First-principles data

amorphous Al65Y27Si8 oxynitride with 11% N by r2SCAN with HSE06's shift (remark: a learned potential made the glass) -> calculated Tauc gap 5.044 eV, index of refraction (n) for 633 nm light 1.794
a-Ge-S-Te-In (30 at.% S, 14 at.% Te and 9 at.% In, balance Ge) by r2SCAN with HSE06's shift (remark: a learned potential made the glass; this method failed a lab check: Tauc gap, between like materials) -> calculated Tauc gap 0.545 eV
amorphous tantalum zirconium titanium oxide (Ta₀.₅₅Zr₀.₃₁Ti₀.₁₄O₂.₂₇₅) by r2SCAN with HSE06's shift (remark: a learned potential made the glass) -> calculated Tauc gap 4.556 eV, index of refraction (n) for 633 nm light 2.130
amorphous zirconium niobium oxide (Zr₀.₅₇Nb₀.₄₃O₂.₂₁₅) by r2SCAN with HSE06's shift (remark: a learned potential made the glass) -> calculated Tauc gap 4.353 eV, index of refraction (n) for 633 nm light 2.209